Simulation summary

Calculations on BiSbIn₂O₆ (Pmn2₁) (ε_[001] = +2%, uniaxial) with PET-OMat-S (machine-learned potential) yield an energy relative to the unstrained cell of 2.261 meV/atom and a uniaxial stress, positive in tension of 2.523 GPa. With vdW-DF2, we obtain for In3P2As (P63mc) a volume of 30.1 Å³ per atom. Calculations on Ca₂Au (I4/mmm) with WC+SOC yield a calculated band gap of 0.00 eV. Calculations on NaBTiO4 (I-4) with PBEsol+DMFT yield a largest lasting moment of a d shell in the paramagnet of 0.000 μB and a largest instantaneous moment of a d shell of 1.221 μB. With PBEsol+D3, we obtain for BaSrBiF (P4/nmm) (on the lattice of BaCaBiF) (remark: without LO-TO splitting) a highest zone-center phonon frequency of 230 cm⁻¹. With PBEsol, we obtain for KNa₂Cu₃P₂ (R3̄m) (remark: doubtful) a mean electron effective mass of 0.17 electron masses. With PBEsol, we obtain for Ba₃SiSe₄O (R3m) an elastic constant C44 of 13.45 GPa, a highest zone-centre vibration of the computed cell of 846.8 cm⁻¹, a Poisson's ratio (Hill average) of 0.334, a longitudinal speed of sound in a polycrystal of 3.416 km/s, a transverse speed of sound in a polycrystal of 1.707 km/s and an elastic Debye temperature of 184.4 K. Calculations on PbP₂O₆ (C2/m) with PBEsol (remark: without LO-TO splitting) yield a highest zone-center phonon frequency of 1221 cm⁻¹. Calculations on KLiZn₃O₄ (Cm) with PBEsol yield a formation energy of -1.54 eV per atom. Calculations on I₂Cl (P1) with r2SCAN yield a calculated band gap of 1.71 eV. Calculations on ordered CdBr₀.₇₅Cl₁.₂₅ (Pm) with HSE06+D3(BJ) yield a formation energy of -1.26 eV per atom. Calculations on ordered PbSnSeTe₀.₅S₀.₅ (Pmm2) with HSE06 (remark: doubtful: it includes the strain energy of another functional's geometry) yield an energy of mixing from PbSnSeTe and PbSnSeS in the Pmm2 structure of 12.38 meV/atom.